AlAg2Sc [Fm-3m] by PBEsol → density of states within about 0.4 eV of the Fermi energy 0.377 states/eV per atom
NiTe2 [C2/m], Cr substituting for Ni, under -0.75% of biaxial strain in the (10-10) plane, 1 in 8 by LDA → density of states within about 0.4 eV of the Fermi energy 0.518 states/eV per atom, spin polarisation of the electronic states near the Fermi level -0.34 %, cell spin magnetic moment 2.789 μ_B, largest on-site spin moment 2.724 μ_B